Calculated properties

GaS, two-dimensional crystal, in-plane uniaxial ε = +0.5%, ⊥ shortest lattice translation / RPBE / elastic strain energy 0.167 meV/atom / uniaxial membrane stress (negative in compression) 0.358 N/m
SiGe (R-3m), -1% biaxial strain in the (0001) plane / GGA-PBEsol / elastic strain energy 2.703 meV/atom / ⟨σ∥⟩ (tension positive) -2.015 GPa
Al3PAs2 (P3m1), ε_biax = +1% in the (0001) plane / GFN1-xTB (tight binding) / elastic strain energy 1.843 meV/atom / ⟨σ∥⟩ (tension positive) 1.346 GPa
ZnSe, +1% strain applied along the [111] axis / MACE-MPA-0 (machine-learned potential) / elastic strain energy 0.681 meV/atom / uniaxial tensile stress (negative in compression) 0.919 GPa
berlinite AlPO4, ε_biax = -2% in the (0001) plane / GGA-PBE / elastic strain energy 2.776 meV/atom / ⟨σ∥⟩ (tension positive) -1.451 GPa
tetragonal CaTiO3, ε_biax = -1.2% in the (001) plane / SevenNet-l3i5 (machine-learned potential) / elastic strain energy 2.953 meV/atom / ⟨σ∥⟩ (tension positive) -3.421 GPa
Ga4TeSe3 (P-3m1), +4.5% shear strain between [11-20] and [0001] / r2SCAN+D3(BJ) / elastic strain energy 1.373 meV/atom / shear stress τ 0.347 GPa
Ga2AlAs3 (P3m1), +0.8% biaxial strain in the (0001) plane / GGA-PBEsol / elastic strain energy 1.376 meV/atom / ⟨σ∥⟩ (tension positive) 1.233 GPa
GeSi2O6 (C222), ε_biax = -0.5% in the (001) plane / rigid-ion Morse (force field) / elastic strain energy 0.303 meV/atom / ⟨σ∥⟩ (tension positive) -0.656 GPa
Li2PtF6 (P42/mnm), ε_biax = +1% in the (001) plane / PET-OMAD-S (machine-learned potential) / elastic strain energy 0.667 meV/atom / ⟨σ∥⟩ (tension positive) 0.950 GPa
Hg5Se4Te (I-4m2), -3% [001] uniaxial strain, lateral dimensions fixed / Stillinger-Weber (force field) / elastic strain energy 5.599 meV/atom / uniaxial tensile stress (negative in compression) -2.086 GPa
MgCoO2 (Cm), ε_biax = +1% in the (100) plane / MACE-MPA-0 (machine-learned potential) / elastic strain energy 1.433 meV/atom / ⟨σ∥⟩ (tension positive) 1.860 GPa